Simulation summary

K2NiF4-type FeSr<sub>2</sub>O<sub>4</sub>(101) surface, a half-occupied layer of FeO termination above O by DFT (r2SCAN) => mean of the two principal surface stresses (tension positive) 0.1 N/m
ordered Zr<sub>0.5</sub>Ti<sub>0.5</sub>N(0001) surface (space group R-3m), a half-occupied layer of Ti termination above N by DFT (r2SCAN) => mean of the two principal surface stresses (tension positive) -2.2 N/m